At the HSE level, CaLa4Y (P4/mmm) shows an electronic DOS in a window of about ±0.2 eV centered on the Fermi energy of 1.113 states/eV per atom. At the HSE level, CaCoNiGe₂ (No. 119) shows an electronic DOS in a window of about ±0.2 eV centered on the Fermi energy of 0.387 states/eV per atom, a spin polarization around the Fermi energy of -1.74 % and a maximum spin magnetic moment on a single atom of 1.699 μB. According to DFT-LDA, a (110) film of Y2RuCo (about 7 Å thick, with Pt for the outermost Co) has an electronic DOS in a window of about ±0.2 eV centered on the Fermi energy of 0.831 states/eV per atom and a maximum spin magnetic moment on a single atom of 0.004 μB. According to GGA-PBEsol, the (100) surface of MgTi2Ga2 (P4/mbm) (3.5 Å film) has an electronic DOS in a window of about ±0.2 eV centered on the Fermi energy of 1.706 states/eV per atom. At the GGA-PBEsol level, YAu₆Al(010) (No. 12) (d_slab = 4.3 Å) (remark: doubtful) shows an electronic DOS in a window of about ±0.2 eV centered on the Fermi energy of 0.357 states/eV per atom. At the BEEF-vdW level, CoNi₂(001) (No. 141) (d_slab = 20.7 Å) shows an electronic DOS in a window of about ±0.2 eV centered on the Fermi energy of 1.307 states/eV per atom, a spin polarization around the Fermi energy of -79.26 % and a maximum spin magnetic moment on a single atom of 1.965 μB. At the HSE level, MnFe₄Al₃(110) (No. 123) (d_slab = 7.9 Å) shows an electronic DOS in a window of about ±0.2 eV centered on the Fermi energy of 0.247 states/eV per atom, a spin polarization around the Fermi energy of 3.88 % and a maximum spin magnetic moment on a single atom of 3.621 μB. At the GGA-PBEsol level, the (0001) surface of CoAl3 (P63/mmc) (15.0 Å film) shows an electronic DOS in a window of about ±0.2 eV centered on the Fermi energy of 0.507 states/eV per atom. According to WC, Pt₂GaSi (No. 11) has an electronic DOS in a window of about ±0.2 eV centered on the Fermi energy of 0.237 states/eV per atom. At the HSE level, Sc₃CoCu₂(101) (No. 123) (d_slab = 9.0 Å) shows an electronic DOS in a window of about ±0.2 eV centered on the Fermi energy of 0.551 states/eV per atom, a spin polarization around the Fermi energy of 3.46 % and a maximum spin magnetic moment on a single atom of 1.591 μB. According to HSE, the (100) surface of Zr2IrPtSi2 (Pmn21) (3.9 Å film) (remark: doubtful: the average over energy may be far from the value at the Fermi level itself, and can even change the other way) has an electronic DOS in a window of about ±0.2 eV centered on the Fermi energy of 0.702 states/eV per atom. At the r²SCAN+SOC level, Sc₂PdCu(110) (No. 123) (d_slab = 9.2 Å) (remark: doubtful) shows an electronic DOS in a window of about ±0.2 eV centered on the Fermi energy of 0.716 states/eV per atom. According to r²SCAN, MgPt₂Al(100) (No. 139) (d_slab = 8.2 Å) has an electronic DOS in a window of about ±0.2 eV centered on the Fermi energy of 0.353 states/eV per atom. According to HSE, CoPt₂(100) (No. 139) (d_slab = 4.0 Å) has an electronic DOS in a window of about ±0.2 eV centered on the Fermi energy of 0.269 states/eV per atom, a spin polarization around the Fermi energy of -5.41 % and a maximum spin magnetic moment on a single atom of 2.443 μB. According to BEEF-vdW, a 2D sheet of ZrReS₄ (No. 12) (layer number N = 1) has an electronic DOS in a window of about ±0.2 eV centered on the Fermi energy of 0.471 states/eV per atom. According to HSEsol, HfPtNiZn(100) (No. 119) (d_slab = 4.0 Å) has an electronic DOS in a window of about ±0.2 eV centered on the Fermi energy of 0.349 states/eV per atom. At the HSE level, Ti₃W₂Zn (No. 123) shows an electronic DOS in a window of about ±0.2 eV centered on the Fermi energy of 0.925 states/eV per atom. At the HSE level, a (101̄0)-cut slab of Ta₂W₉Mo (roughly 8 Å in thickness, a {211} face of the cubic parent, outermost tungsten substituted with niobium) (remark: doubtful) shows an electronic DOS in a window of about ±0.2 eV centered on the Fermi energy of 0.523 states/eV per atom. At the GGA-PBEsol level, BaIrRhSi₂ (No. 119) shows an electronic DOS in a window of about ±0.2 eV centered on the Fermi energy of 0.266 states/eV per atom. According to DFT-LDA, a (10-10) film of Ca3IrAl3Si2 (about 12 Å thick (on the ordered crystal's own axes), with Ba for the outermost Ca) has an electronic DOS in a window of about ±0.2 eV centered on the Fermi energy of 0.623 states/eV per atom. At the r²SCAN level, a (100)-cut slab of TaGeSb (around 7 Å in thickness, indices relative to the ordered structure's axes, outermost Ta exchanged for Nb) shows an electronic DOS in a window of about ±0.2 eV centered on the Fermi energy of 0.762 states/eV per atom. At the r²SCAN level, IrGaAl₄(010) (No. 141) (d_slab = 6.3 Å) shows an electronic DOS in a window of about ±0.2 eV centered on the Fermi energy of 0.447 states/eV per atom. According to HSE, Mg₄Pd₅Au(101) (No. 123) (d_slab = 12.6 Å) has an electronic DOS in a window of about ±0.2 eV centered on the Fermi energy of 0.252 states/eV per atom. According to r²SCAN+SOC, Ti₃TaIn₂C₂(112̄0) (No. 156) (d_slab = 6.2 Å) has an electronic DOS in a window of about ±0.2 eV centered on the Fermi energy of 0.613 states/eV per atom. According to GGA-PBEsol, Rb₂NaRuF₆(110) (No. 225) (d_slab = 12.0 Å) has an electronic DOS in a window of about ±0.2 eV centered on the Fermi energy of 0.694 states/eV per atom, a spin polarization around the Fermi energy of -99.62 % and a maximum spin magnetic moment on a single atom of 0.755 μB. According to GGA-PBEsol, a (100) film of Au2Ag12In5 (about 13 Å thick (on the ordered crystal's own axes)) has an electronic DOS in a window of about ±0.2 eV centered on the Fermi energy of 0.357 states/eV per atom. According to r²SCAN+rVV10, NbFeGe(010) (No. 62) (d_slab = 3.8 Å) has an electronic DOS in a window of about ±0.2 eV centered on the Fermi energy of 0.752 states/eV per atom. According to HSE, Hf₅In(110) (No. 123) (d_slab = 8.8 Å) has an electronic DOS in a window of about ±0.2 eV centered on the Fermi energy of 0.815 states/eV per atom. According to optB86b-vdW, Hf₂TaGe₂ (No. 127) has an electronic DOS in a window of about ±0.2 eV centered on the Fermi energy of 0.396 states/eV per atom. At the r²SCAN level, ScZrZn₂(110) (No. 123) (d_slab = 9.2 Å) shows an electronic DOS in a window of about ±0.2 eV centered on the Fermi energy of 0.832 states/eV per atom. According to MS-PBEl, ScPd (Cmcm) has an electronic DOS in a window of about ±0.2 eV centered on the Fermi energy of 0.661 states/eV per atom and a ⟨v_F⟩ of 4.444 10⁵ m/s. At the r²SCAN+rVV10 level, TaRh₃ (No. 194) shows an electronic DOS in a window of about ±0.2 eV centered on the Fermi energy of 0.635 states/eV per atom.